Simulation summary

crystal & space group & method & density [g/cm³] & energy above competing phases [meV/atom] & cohesive energy [eV/atom] \\
\hline
LiScO2 & I41/amd & r2SCAN & 3.44 & -67 & 6.07 \\